Relaxed structures from a DFT study of La on Hf's site next to a vacancy of O in HfZrO4 (Pc); polar orthorhombic phase, Hf and Zr in alternate (001) planes, on the O site with 2 Hf and 1 Zr at a mean 2.11 Å

They can include metastable forms, forms that only their symmetry keeps from distorting, and reference structures, such as a clean host or a free molecule. Many lattices were held, and may come from another functional. Learned potentials proposed many of the starting structures, and made any amorphous part.

A supercell with the defect (23 Hf, 1 La, 95 O and 24 Zr atoms, charge -2, net moment 1 μB), relaxed in HSE06:
143
Lattice="-5.2731 -10.1022 5.0861 -5.25 5.0511 -10.1482 5.2808 -5.0511 -10.1641" pbc="T T T"
Zr -0.131 -1.202 -17.754
O -1.372 -4.857 -16.492
O -1.391 0.184 -16.454
O -0.701 -2.198 -15.924
Hf -2.404 -6.201 -15.232
Hf 0.23 -3.873 -15.215
Hf -2.435 -1.183 -15.216
O -3.794 -5.199 -13.97
O -1.16 -4.85 -13.957
O -3.81 -0.176 -13.959
O -1.187 0.195 -13.954
O -1.898 -7.223 -13.437
O -4.551 -2.875 -13.417
O 0.718 -2.858 -13.414
O -1.923 -2.164 -13.41
O -4.484 -7.914 -13.111
Zr -2.773 -8.916 -12.662
Zr -5.432 -6.192 -12.723
Zr -0.126 -6.229 -12.687
Zr -2.766 -3.863 -12.677
Zr -0.139 -1.169 -12.697
Zr -2.776 1.193 -12.672
Zr 2.526 -3.799 -12.633
O 3.746 -5.025 -11.466
O -4.038 -10.29 -11.383
O -1.372 -9.921 -11.427
O -4.017 -5.235 -11.408
O 1.184 -5.213 -11.397
O -1.407 -4.868 -11.407
O -4.026 -0.193 -11.406
O -1.395 0.183 -11.406
O -0.706 -7.246 -10.87
O -3.337 -2.857 -10.863
O -5.961 -2.206 -10.876
O -0.7 -2.195 -10.874
O -5.991 -7.234 -10.843
O 1.949 -2.856 -10.829
O -3.328 2.167 -10.837
O -3.285 -7.96 -10.733
Hf -2.456 -11.253 -10.187
Hf -5.083 -8.906 -10.153
Hf 0.196 -8.942 -10.168
Hf 2.787 -6.277 -10.129
Hf -2.442 -6.23 -10.139
Hf -5.071 -3.889 -10.149
Hf 0.176 -3.88 -10.14
Hf -2.434 -1.177 -10.149
Hf -5.069 1.166 -10.135
O -3.845 -10.29 -8.883
O -1.232 -9.877 -8.919
O 1.392 -5.261 -8.884
O -3.826 -5.235 -8.886
O -6.448 -4.877 -8.886
O -1.202 -4.867 -8.883
O -3.81 -0.198 -8.88
O -6.433 0.15 -8.884
O -1.192 0.179 -8.893
O 3.947 -4.997 -8.799
O -1.948 -12.255 -8.452
O 0.697 -7.927 -8.364
O 3.348 -7.316 -8.355
O -7.161 -2.191 -8.367
O -1.915 -2.184 -8.356
O -4.58 -7.926 -8.315
O -7.201 -7.218 -8.324
O -1.936 -7.195 -8.303
O -4.546 -2.882 -8.343
O 0.71 -2.886 -8.333
O -4.56 2.152 -8.33
Zr -0.237 -11.296 -7.638
Zr 2.472 -8.955 -7.617
Zr -2.801 -8.912 -7.637
Zr -0.154 -6.25 -7.598
Zr -5.42 -6.229 -7.592
Zr -8.048 -3.873 -7.609
Zr -2.776 -3.869 -7.605
Zr 2.473 -3.901 -7.615
Zr -5.398 -1.193 -7.601
Zr -0.142 -1.184 -7.616
Zr -2.776 1.185 -7.613
O 1.221 -10.281 -6.364
O -1.41 -9.905 -6.365
O -9.216 -5.312 -6.381
O -4.041 -10.269 -6.338
O -4.027 -5.231 -6.335
O 1.225 -5.235 -6.327
O -1.399 -4.869 -6.328
O -6.64 -4.837 -6.327
O -4.024 -0.178 -6.326
O -1.402 0.182 -6.334
O -8.514 -2.76 -5.883
O -3.352 -7.906 -5.786
O 1.907 -7.907 -5.798
O -0.712 -7.258 -5.774
O -5.99 -7.237 -5.787
O -3.333 -2.851 -5.799
O 1.916 -2.85 -5.802
O -5.928 -2.162 -5.773
O -0.709 -2.195 -5.801
O -3.357 2.206 -5.814
La 0.001 -13.744 -5.058
Hf -2.42 -11.232 -5.082
Hf 0.184 -8.971 -5.082
Hf -5.088 -8.919 -5.072
Hf -7.744 -6.193 -5.068
Hf -2.438 -6.237 -5.069
Hf -5.073 -3.867 -5.071
Hf 0.188 -3.864 -5.068
Hf -2.44 -1.166 -5.051
O -3.861 -10.289 -3.804
O -1.289 -9.8 -3.799
O -3.825 -5.222 -3.828
O -6.454 -4.871 -3.819
O -1.184 -4.874 -3.818
O -3.809 -0.174 -3.797
O -1.174 0.177 -3.809
O -9.064 -5.284 -3.726
O -1.89 -12.36 -3.369
O -4.563 -7.916 -3.282
O -7.188 -7.242 -3.262
O -4.554 -2.871 -3.268
O 0.705 -2.875 -3.263
O -1.915 -2.211 -3.298
O -1.955 -7.184 -3.238
Zr -2.811 -8.907 -2.531
Zr -5.428 -6.235 -2.543
Zr -0.152 -6.246 -2.538
Zr -2.779 -3.88 -2.547
Zr -0.151 -1.179 -2.506
O -4.049 -10.277 -1.264
O -1.423 -9.911 -1.254
O -4.042 -5.245 -1.28
O -1.408 -4.872 -1.259
O -3.362 -7.903 -0.7
O -5.993 -7.247 -0.736
O -3.371 -2.871 -0.746
O -0.721 -2.228 -0.702
Hf -2.452 -11.277 0.01
Hf -5.095 -8.923 0.018
Hf -2.442 -6.232 0.002
O -3.837 -10.273 1.237
O -3.813 -5.21 1.222
O -4.591 -7.936 1.829
